DFT results

Q: What does transition-state theory on rev-vdW-DF2//r²SCAN+rVV10 (no better than guessing on published processes) give for the initial uptake of bis(acetylacetonato)dioxomolybdenum after the inhibitor (dimethylamino)trimethylsilane (100 Pa; a full layer wherever it stays) on bare Mo(110) versus amorphous Si3N4 with 4.3 NH2 and 4.3 NH per nm² (precursor at 10 Pa) (remark: this method missed its lab check on sticking probabilities; first steps on ideal surfaces, not a film's selectivity; one patch of a glass that a learned potential made; the slab has a lower form; this approach missed its lab check on selectivity; uptake on Mo(110) may be too high; uptake on Si3N4 may be too low)?
A: The log10 of the uptake selectivity for Mo(110) over Si3N4 (ratio of rates) at 150 °C is 3.0, the log10 of the uptake selectivity for Mo(110) over Si3N4 (ratio of rates) at 250 °C is 3.8 and the log10 of the uptake selectivity for Mo(110) over Si3N4 (ratio of rates) at 350 °C is 4.2.